First-principles data

| compound | functional | remark | result |
|---|---|---|---|
| ZrSe2/MoSeTe bilayer | r²SCAN+rVV10 | unreliable, as it has next to no gap | interlayer binding energy 15.86 meV/Å²; separation between the two sheets 3.654 angstrom; interface dipole 0.27 eV |
| GaP/AlAs0.125P0.875 heterojunction (substrate: GaP(001)) | HSE06+SOC | - | conduction-band offset (second layer minus the first layer) -0.616 eV; valence-band offset (first layer minus the second layer) 0.472 eV; calculated Eg(first layer) 2.218 eV; calculated Eg(second layer) 2.074 eV |
| In0.3125Ga0.6875As0.75Sb0.25/Al0.125Ga0.875As0.375Sb0.625 on InP(001) | HSE06+SOC | - | conduction-band offset (second layer minus the first layer) 0.538 eV; valence-band offset (first layer minus the second layer) -0.205 eV; calculated Eg(first layer) 0.495 eV; calculated Eg(second layer) 0.828 eV |
| Al0.9375Ga0.0625As0.75Sb0.25/GaAs heterojunction (substrate: GaAs(001)) | HSE06+SOC | - | conduction-band offset (second layer minus the first layer) -0.046 eV; valence-band offset (first layer minus the second layer) -0.059 eV; calculated Eg(first layer) 1.408 eV; calculated Eg(second layer) 1.304 eV |
| PbTi0.75Ge0.25O3/BiAl0.25Sc0.75O3 heterojunction (substrate: SrTiO3(001)) | a dielectric-dependent hybrid+SOC | - | valence-band offset (first layer minus the second layer) -0.035 eV; calculated Eg(first layer) 2.540 eV; calculated Eg(second layer) 3.411 eV |
| ZnGa2O4(100) [Fd-3m] grown on WN(10-12) [P-6m2] | r²SCAN+rVV10 | this method missed its lab check | film-normal component of the film material's bulk static dielectric tensor 10.5; bulk ε∞ of the film material along the surface normal 3.87 |
| Zr2Cu in contact with GaN(000-1) | r2SCAN | - | γ_int -0.97 J m⁻² |
| Pd(110) [Fm-3m] on a MgGeN2(010) [Pna21] substrate | r²SCAN+rVV10 with HSE06 band edges | this method failed a lab check: a barrier's change between two metals on one substrate | electron barrier height 2.11 eV; hole barrier height 2.06 eV |
| YSi(111)/Co(0001) interface | r²SCAN+rVV10 | this method failed its lab check | work of interfacial separation per unit area 2.97 J m⁻²; work of adhesion (capped at twice the metal surface energy) 2.97 J m⁻²; contact angle 80 deg |
| Ti3Al gate on a-Al2O3 | r2SCAN | a learned potential made the glass | work function of the metal surface exposed by separating the interface 3.589 eV; unrelaxed W_sep 2.942 J m⁻² |
| SrSnO3(010) [Pnma]/CaS(100) [Fm-3m] heterostructure | r²SCAN+rVV10 with HSE06 band edges | - | valence-band offset (film minus the substrate) -1.78 eV; conduction-band offset (film minus the substrate) -1.60 eV |
| largely disordered Sc3Ru gate on a-HfO2, interfacial oxygen 7 nm⁻² | r²SCAN with HSE06 band edges | a learned potential made the glass; doubtful | hole barrier height 4.608 eV |